{"compound": "monoclinic SnCeNa2Cl8", "space_group": "P2/m", "method": "r2SCAN+rVV10", "bare plasma frequency ωpl [eV]": 0.86, "rms electron group velocity at EF [×10⁵ m/s]": 0.98, "ρ0 × λ [×10⁻¹⁶ Ω m²]": 128, "ħω_p,min [eV]": 0.11, "maximum plasma energy ħω_p [eV]": 1.24, "product of resistivity and electron mean free path along the most favourable axis [×10⁻¹⁶ Ω m²]": 66.1}
{"compound": "hexagonal Ga3Ta5B", "space_group": "P63/mcm", "method": "r²SCAN", "reflectance at a wavelength of 450 nm [%]": 51, "reflectance at a wavelength of 550 nm [%]": 53, "reflectance at a wavelength of 633 nm [%]": 52, "reflectance at a wavelength of 650 nm [%]": 52}